Q: What does ωB97M-V//ωB97X-D3(BJ) give for the gas-phase dissociation ZnCpCl⁻ (rearranged) → ZnCl + Cp⁻ (remark: not checked against measurements)?
A: The dissociation energy at 0 K is 1.75 eV.

Q: What does ωB97M-V//ωB97X-D3(BJ) give for the reaction PBr3⁺(g) → PBr2⁺(g) + Br(g) (remark: not checked against measurements)?
A: The dissociation energy at 0 K is 1.53 eV.

Task: estimate the ωB97M-V//ωB97X-D3(BJ) result for anion dissociation (SiCl2(OSiH3)⁻ → SiCl(OSiH3) + Cl⁻, gas phase) (remark: not checked against measurements).
Answer: dissociation energy at 0 K 1.85 eV

Task: estimate the ωB97M-V//ωB97X-D3(BJ) result for the gas-phase dissociation SiF2(NMe2)⁻ → SiF(NMe2) + F⁻ (remark: not checked against measurements).
Answer: dissociation energy at 0 K 2.86 eV

Task: estimate the ωB97M-V//ωB97X-D3(BJ) result for the gas-phase dissociation SnMe2(OH)2⁻ → SnMe2(OH)⁻ + OH (remark: not checked against measurements).
Answer: dissociation energy at 0 K 2.19 eV

Q: What does ωB97M-V//ωB97X-D3(BJ) give for the reaction SnCl(NH2)3⁺(g) → Sn(NH2)3⁺(g) + Cl(g) (remark: not checked against measurements; a structure keeps a stray imaginary mode)?
A: The dissociation energy at 0 K is 1.64 eV.

Task: estimate the ωB97M-V//ωB97X-D3(BJ) result for the gas-phase dissociation Ir(acac)(C4H6)⁺ → Ir(C4H6)⁺ + acac (acac: acetylacetonato, ligand: butadiene) (remark: not checked against measurements).
Answer: dissociation energy at 0 K 4.44 eV

Q: What does ωB97M-V//ωB97X-D3(BJ) give for the gas-phase dissociation RhCp(C2H4)2⁺ → Rh(C2H4)2 + Cp⁺ (remark: not checked against measurements)?
A: The dissociation energy at 0 K is 4.88 eV.

Task: estimate the ωB97M-V//ωB97X-D3(BJ) result for the reaction WF4Cl2⁺(g) → WF4Cl(g) + Cl⁺(g) (remark: not checked against measurements).
Answer: dissociation energy at 0 K 4.56 eV

Q: What does ωB97M-V//ωB97X-D3(BJ) give for the gas-phase dissociation AlMe3(OMe2)⁻ (in loosely held pieces) → AlMe2(OMe2) + CH3⁻ (remark: not checked against measurements)?
A: The dissociation energy at 0 K is 4.35 eV.

Task: estimate the ωB97M-V//ωB97X-D3(BJ) result for the gas-phase dissociation Zn(SH)2⁺ → Zn(SH) + SH⁺ (remark: not checked against measurements).
Answer: dissociation energy at 0 K 4.32 eV

Task: estimate the ωB97M-V//ωB97X-D3(BJ) result for the gas-phase dissociation n-C3F7OCF=CF2⁺ → CF2CFOCF2CF2 + CF3⁺ (parent molecule: perfluoro(propyl vinyl ether)) (remark: not checked against measurements).
Answer: dissociation energy at 0 K 3.53 eV